{"compound": "an O vacancy with added 2 F near the interface of nitrided SiO2 on the polar faces of 4H-SiC", "system": "0.9 Å into the amorphous SiO2 from interface 1, the Si face, (0001), of 4H-SiC against nitrided SiO2", "method": "HSE06 hybrid DFT", "remark": "one site in one model; not checked against measurements", "ΔE_pass (molecular F2 reference, EF at 4H-SiC midgap, negative if exothermic) [eV]": -9.19, "passivation reaction energy (negative if exothermic) from 2 HF, releasing H2 (Fermi level at mid-gap of 4H-SiC) [eV]": -3.38}